We ran r2SCAN on orthorhombic Ba2PdH6 (barium palladium hydride) (Cmce) and found that its high-frequency dielectric constant ε_∞ (r2SCAN) is 5.99. We ran r2SCAN on tetragonal KLiTe (potassium lithium telluride) (P4/nmm) and found that its high-frequency dielectric constant ε_∞ (r2SCAN) is 4.10. We ran r2SCAN on tetragonal NaAgI2 (sodium silver iodide) (I4_1/amd) and found that its high-frequency dielectric constant ε_∞ (r2SCAN) is 4.52. We ran r2SCAN on TlCdO2Cl (C2/m) and found that its high-frequency dielectric constant ε_∞ (r2SCAN) is 4.77.